Relaxed structures from a DFT study of a Si dangling bond (backed by two O and one Ge) near the interface of SiO2 on Ge(001)

They can include metastable forms and reference structures, such as a clean host or a free molecule. Learned potentials proposed many of the starting structures, and made any amorphous part.

A reaction's end (Ge96H5O71Si30, net moment 1 μB), relaxed in r2SCAN:
202
Lattice="11.3532 0 0 0 11.3532 0 -0.0758 -0.4005 28.642" pbc="T T T"
O 0.083 5.63 0.404
O 5.678 11.207 0.391
Ge 9.845 10.104 0.66
Ge 6.952 6.871 0.8
Ge 10.298 4.364 0.892
Ge 6.72 1.119 1.063
Ge 2.017 1.842 1.11
Ge 3.659 3.69 1.06
Ge 4.53 10.044 1.057
Ge 1.187 6.784 1.174
Ge 8.458 5.474 2.154
Ge 11.194 8.563 2.161
Ge 0.066 2.725 2.309
Ge 5.671 8.333 2.326
Ge 8.457 11.282 2.301
Ge 5.479 2.731 2.372
Ge 2.878 11.292 2.379
Ge 2.743 5.461 2.463
Ge 9.836 7.021 3.595
Ge 9.916 1.328 3.687
Ge 7.048 4.118 3.662
Ge 4.219 6.94 3.736
Ge 1.35 9.837 3.653
Ge 7.107 9.778 3.732
Ge 4.241 1.272 3.89
Ge 1.333 4.11 3.892
Ge 8.473 2.727 5.107
Ge 5.665 5.541 5.132
Ge 11.237 5.617 5.124
Ge 2.764 8.395 5.091
Ge 8.494 8.365 5.144
Ge 11.317 11.243 5.116
Ge 5.682 11.181 5.191
Ge 2.788 2.692 5.251
Ge 9.849 4.176 6.546
Ge 1.352 6.991 6.549
Ge 9.911 9.804 6.546
Ge 1.348 1.278 6.601
Ge 7.089 1.29 6.565
Ge 4.24 4.138 6.582
Ge 7.054 6.967 6.559
Ge 4.187 9.786 6.55
Ge 5.65 2.704 7.987
Ge 11.285 2.747 7.951
Ge 2.789 5.561 7.961
Ge 8.452 5.562 7.997
Ge 5.614 8.373 7.953
Ge 11.311 8.403 7.996
Ge 2.779 11.21 7.984
Ge 8.491 11.218 7.97
Ge 4.209 1.276 9.39
Ge 9.892 1.316 9.363
Ge 1.373 4.134 9.387
Ge 7.053 4.133 9.413
Ge 4.208 6.97 9.386
Ge 9.879 6.975 9.416
Ge 1.366 9.82 9.424
Ge 7.032 9.798 9.364
Ge 5.622 -0.152 10.801
Ge 11.292 -0.071 10.802
Ge 2.786 2.692 10.808
Ge 8.476 2.694 10.798
Ge 5.617 5.548 10.809
Ge 11.315 5.548 10.816
Ge 2.809 8.398 10.797
Ge 8.435 8.406 10.812
Ge 7.056 1.26 12.197
Ge 4.22 4.103 12.215
Ge 9.907 4.085 12.218
Ge 1.395 6.996 12.198
Ge 7.012 6.983 12.241
Ge 9.831 9.892 12.191
Ge 1.361 1.298 12.268
Ge 4.204 9.802 12.253
Ge 11.307 8.504 13.506
Ge 5.659 2.655 13.608
Ge 2.811 5.541 13.595
Ge 8.458 5.513 13.563
Ge 2.756 -0.159 13.679
Ge 8.415 -0.109 13.709
Ge 11.3 2.695 13.72
Ge 5.583 8.384 13.71
Ge 9.928 6.998 14.806
Ge 4.189 1.281 15.038
Ge 7.089 4.071 15.004
Ge 1.347 4.225 15.069
Ge 4.144 6.959 15.117
Ge 1.35 9.767 15.12
Ge 9.85 1.281 15.171
Ge 6.986 9.798 15.153
Ge 0.378 6.189 16.205
Ge 3.052 3.016 16.302
Ge 5.497 5.31 16.339
Ge 8.707 8.465 16.274
Ge 8.795 3.071 16.445
Ge 2.236 7.858 16.364
Ge 5.534 -0.104 16.528
Ge 11.019 10.923 16.512
H 9.875 4.138 16.611
O 9.977 9.538 16.841
O 4.23 4.204 16.903
O 6.619 1.008 17.376
O 2.439 2.334 17.831
O 6.481 5.687 17.783
O 10.845 6.059 17.752
O 8.283 7.663 17.782
H 2.522 8.186 17.827
O 4.584 10.435 17.814
O 8.363 2.724 18.14
O 5.712 8.098 18.11
O 11.277 0.012 18.219
Si 6.943 7.089 18.457
Si 7.027 1.954 18.626
O 1.236 4.499 18.73
Si 5.158 9.384 18.914
O 5.863 2.998 18.993
Si 2.198 3.27 19.124
Si 0.12 5.579 19.16
O 8.926 10.604 19.325
Si 10.531 10.74 19.521
O 3.542 3.939 19.684
O 6.384 10.007 19.736
O 0.794 6.859 19.892
O 4.036 8.87 19.939
O 11.041 9.244 19.858
O 7.254 1.112 19.98
Si 5.057 3.756 20.146
O 10.355 4.896 20.088
O 7.258 7.025 20.065
Si 7.614 10.912 20.208
O 1.58 2.402 20.34
O 5.575 5.235 20.454
O 10.832 0.352 20.784
Si 0.477 8.191 20.757
O 9.53 2.611 21.198
Si 6.861 5.88 21.153
Si 9.543 4.226 21.305
O 8.035 4.78 21.269
Si 3.377 8.402 21.331
O 1.841 8.892 21.281
O 3.345 6.779 21.473
O 5.118 2.994 21.576
O 1.651 4.548 21.829
O 7.855 10.64 21.776
Si 10.423 1.443 21.895
Si 1.598 2.901 21.886
O 11.038 7.71 22.093
Si 2.641 5.695 22.463
O 0.345 2.169 22.571
O 4.168 9.105 22.556
O 2.873 2.431 22.744
O 10.277 4.594 22.706
O 6.459 6.382 22.653
Si 4.239 3.281 22.908
O 9.646 0.679 23.094
Si 8.159 0.064 23.161
O 3.844 4.842 23.151
O 7.149 1.304 23.384
O 1.731 6.578 23.473
O 4.832 0.155 23.568
Si 0.331 7.409 23.554
Si 4.317 10.013 23.888
O 8.291 5.325 24.136
Si 5.778 1.282 24.233
O 5.076 2.732 24.155
Si 9.881 5.141 24.167
Si 7.033 6.31 24.179
O 0.594 8.824 24.273
O 10.627 6.548 24.408
O 7.933 10.363 24.363
O 7.517 7.795 24.565
O 2.872 10.171 24.575
O 5.449 9.368 24.861
Si 7.044 9.238 25.107
Si 1.621 9.484 25.315
O 10.214 4.142 25.399
O 6.106 5.72 25.395
O 6.09 1.011 25.805
O 8.3 2.444 26.067
O 0.805 10.565 26.213
O 2.231 8.318 26.262
Si 9.203 3.693 26.586
O 7.398 9.299 26.699
Si 6.882 2.052 26.765
Si 6.53 4.978 26.797
O 6.013 3.437 26.862
O 8.163 4.918 26.933
H 10.815 7.266 26.906
H 11.257 6.715 27.144
Si 8.6 8.568 27.53
Si 0.823 10.846 27.812
O 9.959 3.252 27.936
Si 2.473 8.354 27.854
O 1.685 0.834 28.083
O 5.938 5.753 28.101
O 7.228 1.456 28.211
O 3.974 8.831 28.195
H 3.928 3.652 28.267
O 2.141 6.912 28.47
O 8.05 7.438 28.533
O 1.478 9.497 28.49
O 10.756 -0.334 28.565

A reaction's end (Ge96H5O71Si30, net moment 1 μB), relaxed in r2SCAN:
202
Lattice="11.3532 0 0 0 11.3532 0 -0.0758 -0.4005 28.642" pbc="T T T"
O 8.205 7.978 0.036
Ge 9.641 10.496 0.292
O 0.036 5.687 0.381
O 5.66 11.214 0.395
Ge 7.008 6.919 0.806
Ge 10.307 4.376 0.877
Ge 6.673 1.145 1.079
Ge 2.031 1.846 1.083
Ge 3.694 3.666 1.062
H 10.593 9.426 1.112
Ge 4.498 10.056 1.053
Ge 1.197 6.75 1.193
Ge 8.453 -0.013 2.244
Ge 8.468 5.46 2.157
Ge 0.089 2.738 2.289
Ge 5.661 8.332 2.3
Ge 5.468 2.726 2.412
Ge 2.781 5.435 2.432
Ge 11.301 8.383 2.418
Ge 2.859 11.29 2.38
Ge 9.946 1.323 3.661
Ge 7.063 4.104 3.67
Ge 4.233 6.928 3.725
Ge 9.837 6.904 3.701
Ge 1.409 9.827 3.734
Ge 7.146 9.759 3.673
Ge 4.24 1.242 3.903
Ge 1.367 4.098 3.883
Ge 8.497 2.702 5.104
Ge 5.676 5.529 5.131
Ge 8.496 8.345 5.145
Ge 2.816 8.373 5.132
Ge 11.325 11.235 5.129
Ge 11.265 5.539 5.185
Ge 5.719 11.149 5.169
Ge 2.801 2.671 5.26
Ge 9.919 9.784 6.546
Ge 1.362 1.26 6.613
Ge 7.106 1.266 6.556
Ge 4.255 4.121 6.583
Ge 9.874 4.111 6.586
Ge 7.065 6.949 6.566
Ge 1.374 6.966 6.561
Ge 4.244 9.761 6.57
Ge 5.667 2.681 7.98
Ge 11.304 2.699 7.989
Ge 2.807 5.537 7.972
Ge 8.471 5.534 7.994
Ge 5.646 8.346 7.98
Ge 11.326 8.382 7.995
Ge 2.806 11.185 7.978
Ge 8.502 11.196 7.973
Ge 4.226 1.255 9.389
Ge 9.906 1.276 9.383
Ge 1.391 4.109 9.399
Ge 7.07 4.107 9.41
Ge 4.227 6.944 9.395
Ge 9.896 6.951 9.415
Ge 1.388 9.797 9.419
Ge 7.057 9.775 9.38
Ge 11.313 -0.107 10.809
Ge 2.805 2.666 10.813
Ge 8.491 2.668 10.799
Ge -0.023 5.527 10.82
Ge 5.635 5.519 10.809
Ge 2.825 8.374 10.798
Ge 8.46 8.381 10.821
Ge 5.636 11.179 10.803
Ge 7.072 1.235 12.198
Ge 4.239 4.077 12.215
Ge 9.92 4.061 12.217
Ge 1.412 6.975 12.199
Ge 7.028 6.956 12.237
Ge 9.855 9.863 12.2
Ge 1.377 1.27 12.271
Ge 4.216 9.781 12.254
Ge -0.022 8.483 13.512
Ge 5.677 2.632 13.604
Ge 2.826 5.515 13.589
Ge 8.471 5.488 13.563
Ge 2.772 -0.182 13.687
Ge 8.432 -0.136 13.707
Ge 11.312 2.669 13.718
Ge 5.597 8.357 13.701
Ge 9.948 6.972 14.796
Ge 4.211 1.264 15.035
Ge 7.1 4.047 15.003
Ge 1.363 4.197 15.06
Ge 4.154 6.936 15.107
Ge 1.365 9.748 15.135
Ge 7.003 9.765 15.141
Ge 9.86 1.262 15.171
Ge 0.393 6.16 16.191
Ge 3.066 2.993 16.299
Ge 5.501 5.287 16.327
Ge 8.729 8.437 16.262
Ge 8.803 3.051 16.448
Ge 2.248 7.829 16.362
Ge 5.56 -0.128 16.508
Ge 11.024 10.908 16.521
H 9.883 4.117 16.616
O 9.981 9.523 16.839
O 4.23 4.192 16.909
O 6.665 0.956 17.366
O 10.851 6.028 17.733
O 2.441 2.302 17.82
O 6.494 5.674 17.76
O 8.322 7.622 17.767
H 2.539 8.139 17.826
O 4.598 10.42 17.789
O 8.364 2.709 18.143
O 5.765 8.106 18.072
O 11.244 0.002 18.233
Si 6.97 7.071 18.432
Si 7.036 1.917 18.616
O 1.267 4.491 18.696
Si 5.162 9.362 18.886
O 5.842 2.936 18.963
Si 2.19 3.238 19.109
Si 0.132 5.548 19.137
O 8.902 10.551 19.354
Si 10.509 10.705 19.53
O 3.535 3.873 19.706
O 4.003 8.803 19.846
O 11.033 9.208 19.839
O 6.342 9.994 19.771
O 0.792 6.828 19.878
O 7.258 1.089 19.979
O 7.267 7.002 20.042
Si 5.064 3.712 20.124
O 10.377 4.838 20.057
Si 7.59 10.886 20.229
O 1.525 2.396 20.317
O 5.588 5.198 20.378
Si 0.468 8.158 20.74
O 10.819 0.302 20.803
Si 6.865 5.833 21.103
O 9.537 2.575 21.198
O 8.048 4.744 21.219
Si 9.555 4.191 21.279
Si 3.375 8.374 21.264
O 1.836 8.861 21.254
O 3.349 6.754 21.445
O 5.161 2.991 21.574
O 1.639 4.535 21.824
O 7.824 10.636 21.802
Si 10.426 1.41 21.904
Si 1.587 2.886 21.866
O 11.03 7.673 22.075
Si 2.637 5.683 22.444
O 4.205 9.128 22.43
O 0.352 2.139 22.572
O 6.44 6.299 22.604
O 2.888 2.412 22.681
O 10.289 4.58 22.675
Si 4.244 3.27 22.883
O 9.642 0.66 23.109
O 3.837 4.826 23.131
Si 8.149 0.062 23.182
O 7.153 1.313 23.415
O 1.742 6.587 23.451
Si 0.327 7.394 23.54
O 4.845 0.148 23.561
Si 4.323 9.992 23.792
O 5.054 2.725 24.149
Si 9.897 5.112 24.143
O 8.307 5.298 24.099
Si 7.05 6.284 24.113
Si 5.769 1.284 24.244
O 0.548 8.828 24.239
O 10.653 6.513 24.413
O 7.543 7.789 24.398
O 2.865 10.113 24.444
O 7.912 10.365 24.389
O 5.427 9.299 24.755
Si 7.015 9.176 25.02
Si 1.603 9.519 25.234
O 10.222 4.099 25.366
O 6.143 5.752 25.368
O 6.061 1.043 25.826
O 8.29 2.448 26.082
O 0.862 10.7 26.065
O 2.149 8.382 26.248
Si 9.218 3.689 26.572
H 9.54 7.962 26.576
O 7.278 9.133 26.62
Si 6.863 2.085 26.777
Si 6.574 5.024 26.774
O 6.029 3.493 26.863
O 8.206 4.944 26.904
Si 8.535 8.571 27.475
Si 0.787 -0.353 27.658
Si 2.336 8.466 27.846
O 9.973 3.258 27.925
O 1.728 0.908 28.029
O 6.023 5.851 28.062
O 10.655 -0.035 28.216
O 7.188 1.492 28.231
O 3.841 8.931 28.191
H 3.997 3.618 28.276
O 1.311 9.626 28.402
O 2.006 7.029 28.467

A reaction's end (Ge96H5O71Si30, net moment 1 μB), relaxed in r2SCAN:
202
Lattice="11.3532 0 0 0 11.3532 0 -0.0758 -0.4005 28.642" pbc="T T T"
O 0.088 5.625 0.407
O 5.677 11.208 0.391
Ge 9.845 10.106 0.66
Ge 6.954 6.872 0.798
Ge 10.297 4.363 0.892
Ge 6.719 1.12 1.063
Ge 2.017 1.842 1.11
Ge 3.658 3.691 1.061
Ge 4.529 10.044 1.056
Ge 1.188 6.784 1.176
Ge 8.458 5.475 2.154
Ge 11.193 8.563 2.161
Ge 0.065 2.723 2.309
Ge 5.671 8.333 2.324
Ge 8.456 11.283 2.302
Ge 5.478 2.731 2.372
Ge 2.877 11.292 2.379
Ge 2.743 5.461 2.465
Ge 9.835 7.021 3.595
Ge 9.916 1.327 3.688
Ge 7.048 4.118 3.662
Ge 4.22 6.94 3.736
Ge 1.35 9.837 3.653
Ge 7.107 9.778 3.731
Ge 4.241 1.272 3.89
Ge 1.331 4.109 3.892
Ge 8.473 2.726 5.107
Ge 5.665 5.54 5.132
Ge 11.236 5.616 5.125
Ge 2.764 8.395 5.091
Ge 8.493 8.365 5.144
Ge 11.316 11.242 5.117
Ge 5.681 11.181 5.192
Ge 2.787 2.691 5.251
Ge 9.849 4.175 6.547
Ge 1.352 6.991 6.548
Ge 9.91 9.804 6.546
Ge 1.347 1.277 6.601
Ge 7.088 1.29 6.565
Ge 4.239 4.138 6.582
Ge 7.054 6.967 6.56
Ge 4.186 9.786 6.551
Ge 5.649 2.703 7.987
Ge 11.285 2.747 7.951
Ge 2.788 5.561 7.96
Ge 8.452 5.562 7.997
Ge 5.614 8.372 7.954
Ge 11.31 8.402 7.995
Ge 2.778 11.21 7.984
Ge 8.491 11.218 7.97
Ge 4.208 1.276 9.391
Ge 9.891 1.316 9.363
Ge 1.372 4.133 9.387
Ge 7.053 4.133 9.413
Ge 4.208 6.97 9.386
Ge 9.878 6.975 9.416
Ge 1.365 9.82 9.424
Ge 7.031 9.798 9.365
Ge 11.292 -0.071 10.802
Ge 2.785 2.692 10.808
Ge 8.476 2.694 10.798
Ge 5.616 5.547 10.81
Ge 11.314 5.548 10.816
Ge 2.808 8.398 10.797
Ge 8.435 8.406 10.812
Ge 5.621 11.201 10.801
Ge 7.055 1.26 12.197
Ge 4.219 4.102 12.216
Ge 9.906 4.085 12.218
Ge 1.395 6.996 12.199
Ge 7.011 6.983 12.241
Ge 9.831 9.892 12.191
Ge 1.361 1.298 12.268
Ge 4.202 9.802 12.253
Ge 11.306 8.504 13.506
Ge 5.658 2.655 13.608
Ge 2.811 5.541 13.596
Ge 8.457 5.513 13.564
Ge 2.755 -0.159 13.68
Ge 8.414 -0.109 13.709
Ge 11.299 2.695 13.72
Ge 5.582 8.384 13.71
Ge 9.927 6.998 14.806
Ge 4.188 1.282 15.039
Ge 7.087 4.071 15.004
Ge 1.346 4.225 15.068
Ge 4.143 6.959 15.117
Ge 1.349 9.767 15.121
Ge 9.849 1.282 15.171
Ge 6.985 9.798 15.152
Ge 0.377 6.189 16.204
Ge 3.051 3.017 16.302
Ge 5.495 5.31 16.339
Ge 8.706 8.465 16.274
Ge 8.794 3.071 16.446
Ge 2.235 7.858 16.364
Ge 5.533 -0.104 16.528
Ge 11.017 10.924 16.512
H 9.874 4.138 16.611
O 9.975 9.539 16.841
O 4.228 4.205 16.905
O 6.62 1.007 17.375
O 2.436 2.334 17.831
O 6.48 5.687 17.782
O 10.844 6.059 17.752
O 8.281 7.664 17.782
H 2.52 8.185 17.827
O 4.583 10.435 17.815
O 8.363 2.724 18.14
O 5.709 8.097 18.11
O 11.274 0.014 18.22
Si 6.942 7.09 18.456
Si 7.026 1.953 18.626
O 1.24 4.503 18.728
Si 5.157 9.384 18.915
O 5.862 2.997 18.992
Si 2.196 3.269 19.123
Si 0.12 5.58 19.16
O 8.925 10.603 19.327
Si 10.53 10.74 19.522
O 3.541 3.933 19.688
O 6.384 10.006 19.737
O 0.792 6.859 19.893
O 4.034 8.871 19.94
O 11.042 9.245 19.857
O 7.252 1.111 19.98
Si 5.057 3.754 20.146
O 10.356 4.892 20.087
O 7.256 7.025 20.064
Si 7.612 10.912 20.209
O 1.571 2.404 20.338
O 5.574 5.234 20.452
O 10.83 0.351 20.786
Si 0.475 8.191 20.757
O 9.528 2.61 21.198
Si 6.86 5.879 21.152
Si 9.542 4.225 21.304
O 8.034 4.78 21.266
Si 3.377 8.402 21.331
O 1.84 8.892 21.283
O 3.344 6.778 21.473
O 5.122 2.994 21.578
O 1.649 4.548 21.829
O 7.852 10.641 21.777
Si 10.422 1.442 21.897
Si 1.595 2.901 21.884
O 11.036 7.711 22.093
Si 2.639 5.695 22.463
O 0.343 2.169 22.572
O 4.167 9.104 22.557
O 2.873 2.43 22.737
O 10.276 4.595 22.704
O 6.458 6.381 22.651
Si 4.238 3.28 22.907
O 9.643 0.68 23.095
Si 8.157 0.065 23.162
O 3.842 4.841 23.15
O 7.146 1.305 23.386
O 1.73 6.579 23.472
O 4.83 0.153 23.569
Si 0.329 7.409 23.554
Si 4.315 10.011 23.889
O 8.29 5.324 24.135
Si 5.775 1.282 24.234
O 5.072 2.73 24.157
Si 9.879 5.141 24.166
Si 7.031 6.309 24.177
O 0.591 8.824 24.273
O 10.626 6.548 24.407
O 7.931 10.363 24.364
O 7.516 7.795 24.562
O 2.871 10.169 24.576
O 5.448 9.366 24.862
Si 7.043 9.236 25.107
Si 1.619 9.483 25.316
O 10.213 4.141 25.397
O 6.105 5.721 25.394
O 6.087 1.012 25.807
O 8.299 2.444 26.067
O 0.804 10.565 26.214
O 2.227 8.317 26.263
Si 9.202 3.693 26.585
O 7.397 9.295 26.699
Si 6.88 2.053 26.766
Si 6.53 4.979 26.796
O 6.012 3.438 26.862
O 8.163 4.919 26.931
H 10.808 7.232 26.894
H 11.217 6.672 27.168
Si 8.602 8.568 27.529
Si 0.823 10.847 27.813
O 9.96 3.254 27.935
Si 2.471 8.354 27.855
O 1.686 0.834 28.083
O 5.939 5.755 28.1
O 7.227 1.458 28.212
O 3.973 8.832 28.194
H 3.927 3.653 28.268
O 2.141 6.912 28.472
O 8.054 7.437 28.532
O 1.476 9.498 28.49
O 10.757 -0.332 28.567

A reaction's end (Ge96H5O71Si30, net moment 1 μB), relaxed in r2SCAN:
202
Lattice="11.3532 0 0 0 11.3532 0 -0.0758 -0.4005 28.642" pbc="T T T"
O 6.538 10.377 0.222
O 0.076 5.692 0.323
Ge 9.713 10.11 0.714
Ge 6.845 6.848 0.801
Ge 10.327 4.413 0.891
Ge 3.601 3.71 1.03
Ge 4.748 10.083 1.024
Ge 6.653 0.926 1.08
Ge 1.963 1.857 1.106
Ge 1.169 6.819 1.162
Ge 8.468 5.529 2.114
Ge 11.144 8.579 2.147
Ge 2.92 -0.032 2.321
Ge 5.444 2.728 2.3
Ge 0.053 2.766 2.346
Ge 8.485 -0.005 2.418
Ge 5.606 8.29 2.396
Ge 2.702 5.472 2.466
Ge 7.028 4.142 3.602
Ge 9.812 7.044 3.606
Ge 1.337 9.878 3.604
Ge 9.913 1.403 3.762
Ge 4.151 6.932 3.785
Ge 7.093 9.777 3.752
Ge 4.228 1.306 3.872
Ge 1.323 4.13 3.921
Ge 8.432 2.786 5.12
Ge 5.643 5.537 5.127
Ge 11.217 5.641 5.133
Ge 2.707 8.426 5.093
Ge 11.32 11.27 5.122
Ge 8.475 8.375 5.168
Ge 5.657 11.199 5.18
Ge 2.78 2.704 5.261
Ge 4.159 9.809 6.541
Ge 9.905 9.823 6.547
Ge 1.343 1.291 6.614
Ge 7.063 1.31 6.558
Ge 4.232 4.144 6.592
Ge 9.823 4.209 6.559
Ge 1.324 7.015 6.561
Ge 7.03 6.97 6.564
Ge 11.264 2.763 7.947
Ge 5.587 8.388 7.943
Ge 5.636 2.711 7.998
Ge 2.774 5.578 7.955
Ge 8.43 5.582 8.014
Ge 11.289 8.421 8.01
Ge 2.768 11.223 7.996
Ge 8.475 11.238 7.958
Ge 4.197 1.286 9.4
Ge 9.874 1.328 9.359
Ge 1.358 4.147 9.38
Ge 7.039 4.141 9.421
Ge 4.191 6.983 9.384
Ge 9.86 6.991 9.428
Ge 1.353 9.832 9.431
Ge 7.015 9.813 9.351
Ge 5.614 -0.145 10.8
Ge 11.275 -0.06 10.798
Ge 2.77 2.707 10.805
Ge 8.465 2.702 10.8
Ge 5.6 5.56 10.809
Ge 11.303 5.555 10.814
Ge 2.794 8.405 10.801
Ge 8.413 8.423 10.81
Ge 7.047 1.267 12.198
Ge 4.204 4.114 12.214
Ge 9.899 4.089 12.216
Ge 1.382 6.998 12.199
Ge 6.997 6.995 12.238
Ge 4.199 9.806 12.248
Ge 9.818 9.899 12.186
Ge 1.346 1.308 12.259
Ge 11.284 8.498 13.499
Ge 5.643 2.662 13.601
Ge 8.447 5.52 13.551
Ge 2.803 5.551 13.601
Ge 2.745 -0.154 13.657
Ge 8.411 -0.103 13.707
Ge 11.293 2.7 13.722
Ge 5.575 8.392 13.715
Ge 9.908 6.995 14.813
Ge 4.169 1.283 15.021
Ge 7.084 4.077 14.987
Ge 1.337 4.233 15.071
Ge 4.143 6.963 15.126
Ge 1.35 9.757 15.086
Ge 9.853 1.274 15.172
Ge 6.987 9.806 15.151
Ge 0.365 6.194 16.21
Ge 3.047 3.021 16.293
Ge 5.509 5.315 16.341
Ge 8.692 8.463 16.289
Ge 8.796 3.077 16.418
Ge 2.226 7.863 16.36
Ge 5.52 -0.096 16.503
Ge 11.037 10.896 16.487
H 9.879 4.143 16.58
O 10.004 9.504 16.818
O 4.237 4.203 16.876
O 6.579 1.054 17.334
O 2.447 2.351 17.83
O 6.495 5.673 17.793
O 10.832 6.06 17.758
O 8.254 7.695 17.812
H 2.498 8.217 17.82
O 4.575 10.418 17.777
O 8.354 2.742 18.11
O 5.662 8.048 18.124
O 0.022 -0.066 18.191
Si 6.926 7.081 18.481
Si 7.008 1.986 18.587
O 1.196 4.48 18.752
Si 5.155 9.379 18.885
O 5.863 3.042 18.972
Si 2.214 3.29 19.122
Si 0.107 5.591 19.171
O 8.964 10.677 19.207
Si 10.563 10.738 19.488
O 3.549 4.021 19.629
O 6.436 9.998 19.623
O 7.234 1.121 19.924
O 0.793 6.876 19.883
O 10.985 9.24 19.927
O 4.049 8.921 19.953
Si 5.045 3.778 20.129
O 10.342 4.944 20.124
O 7.244 7.02 20.092
Si 7.645 10.929 20.098
O 1.672 2.394 20.354
O 5.579 5.231 20.516
O 10.866 0.393 20.713
Si 0.47 8.184 20.782
O 9.542 2.628 21.17
Si 6.865 5.886 21.203
Si 9.548 4.238 21.331
O 8.039 4.786 21.314
Si 3.379 8.407 21.323
O 1.84 8.897 21.275
O 3.347 6.782 21.448
O 5.056 2.948 21.521
O 7.921 10.632 21.648
Si 10.447 1.456 21.844
O 1.68 4.547 21.825
Si 1.629 2.9 21.896
O 11.073 7.662 22.128
O 0.357 2.175 22.543
Si 2.678 5.69 22.453
O 4.172 9.072 22.564
O 10.282 4.566 22.742
O 6.482 6.38 22.713
O 2.87 2.44 22.81
Si 4.255 3.267 22.895
Si 8.201 0.03 23.048
O 9.677 0.666 23.026
O 3.893 4.838 23.123
O 7.175 1.251 23.305
O 4.832 0.138 23.511
O 1.785 6.554 23.491
Si 0.373 7.361 23.587
Si 4.35 9.994 23.879
O 5.145 2.715 24.104
Si 5.81 1.246 24.161
Si 9.898 5.1 24.214
O 8.31 5.295 24.188
Si 7.043 6.267 24.248
O 8 10.269 24.181
O 0.639 8.78 24.298
O 10.69 6.486 24.458
O 2.922 10.14 24.604
O 7.536 7.735 24.673
O 5.519 9.373 24.824
Si 7.124 9.238 25.045
Si 1.657 9.466 25.334
O 10.2 4.082 25.441
O 6.109 5.648 25.447
O 6.117 0.937 25.726
O 8.321 2.343 26.144
O 0.827 10.558 26.2
O 2.25 8.324 26.32
Si 9.197 3.623 26.633
O 7.589 9.53 26.561
Si 6.867 1.94 26.757
Si 6.507 4.874 26.843
H 10.499 7.895 26.796
O 6.005 3.324 26.855
O 8.139 4.827 26.994
H 10.54 7.384 27.335
Si 0.752 10.836 27.797
Si 2.52 8.433 27.905
O 9.97 3.209 27.984
O 1.515 0.878 28.093
Si 7.674 9.138 28.103
O 7.089 1.235 28.179
H 3.832 3.695 28.236
O 5.87 5.551 28.183
O 4.03 8.95 28.172
O 7.59 7.553 28.319
O 10.628 10.894 28.44
O 1.501 9.562 28.521
O 2.231 7.003 28.571
